First-principles data

the (11-20) trigonal MoRhCo2 surface (space group P3m1, No. 156) (4.0 Å thick layer) was studied in DFT (PBEsol), where its net magnetic moment μ equals 0.94 μB per atom.

Substitutional Hg on the Ga site in hexagonal SrPtGa (space group P63/mmc, No. 194) (1 out of 8) was studied in DFT (PBEsol), where its ΔE_sub equals 0.55 eV.

Within hybrid DFT (HSE06), the (110) cubic YbIr surface (space group Pm-3m, No. 221) (11.6 Å thick layer) (remark: doubtful) is found to have a density of states N(E) averaged over approximately EF ± 0.2 eV of 1.179 states/eV per atom.

Within DFT (r2SCAN), the (100) surface of Ca3Y (space group P4/nmm) (9.4 Å film) is found to have a ⟨dNN⟩ of 3.676 Å, a film thickness (nucleus to nucleus) of 7.913 Å and a shortest interatomic distance d_min of 3.361 Å.

Within DFT (PBEsol), tetragonal ScFeSi (space group P4/nmm, No. 129) is found to have an a of 3.886 Å, a lattice parameter c of 6.004 Å, a density ρ of 4.720 g cm⁻³, a ⟨dNN⟩ of 2.422 Å and a shortest interatomic distance d_min of 2.284 Å.

Cs5AuAs2 (space group R-3m) was studied in PET-OMAD-S (machine-learned potential), where its elastic constant C44 equals 3.99 GPa, its Voigt-Reuss-Hill Poisson ratio ν_VRH equals 0.327, its longitudinal wave velocity of the polycrystalline aggregate equals 2.144 km s⁻¹, its vt (polycrystal) equals 1.086 km s⁻¹ and its Debye temperature from elastic constants equals 107.9 K.

Within rev-vdW-DF2, the (100) monoclinic IrBiSb surface (space group P21/c, No. 14) (18.3 Å thick layer) (remark: doubtful) is found to have a workfunction of 4.60 eV.

Within DFT (LDA), orthorhombic La3ScO6 (space group Amm2, No. 38) (remark: doubtful: it includes the strain energy of another functional's geometry) is found to have an E_form of -3.68 eV/atom.